Computed values

Heusler Ni₂TiGa (space group Fm3̄m) by DFT (r2SCAN) (remark: without LO-TO splitting) → top optical phonon 259 cm⁻¹
Cu₃PtO₆ (space group R3) by DFT (r2SCAN) → mean on site force constant (Cu) 222 N/m, mean on site force constant (Pt) 640 N/m, mean on site force constant (O) 201 N/m
hexagonal nickel(II) telluride by DFT (r2SCAN) → mean on site force constant (Ni) 64 N/m, mean on site force constant (Te) 107 N/m
wadeite-type potassium tetrasilicate, T = 600 K by DFT (r2SCAN) → lattice thermal conductivity within one 100 nm grain (a) 2.0 W/(m K), lattice thermal conductivity within one 100 nm grain (b) 2.0 W/(m K), lattice thermal conductivity within one 100 nm grain (c) 3.7 W/(m K)
V₂MoSiO₆ (space group P1), T = 300 K by r2SCAN+U → lattice thermal conductivity within one 100 nm grain (a) 7.1 W/(m K), lattice thermal conductivity within one 100 nm grain (b) 7.2 W/(m K), lattice thermal conductivity within one 100 nm grain (c) 8.1 W/(m K)
Ca₂Mg(BO₃)₂ (space group C2/m) by DFT (r2SCAN) → highest phonon frequency 1440 cm-1, highest longitudinal phonon frequency at gamma 1440 cm-1, mean phonon frequency 496 cm-1, Debye temperature of the mean phonon frequency 952 K, widest phonon gap 230 cm-1, zero point energy 92.3 meV/atom
GaCr(BO₃)₂ (space group R3̄) by r2SCAN+U → energy of formation -2.49 eV per atom
ordered MgSn₀.₅Si₀.₅P₂ (space group I4̄) by DFT (r2SCAN) → energy of formation -0.47 eV per atom